DFT results

MACE-MPA-0 (machine-learned potential) predicts that Co$_{3}$Si (space group Fm$\bar{3}$m, #225) (remark: without LO-TO splitting) has a top optical phonon of 279 cm⁻¹.
AK13 gives NbIrPb (space group F$\bar{4}$3m, #216) a birefringence (extraordinary less ordinary index) of 0.000.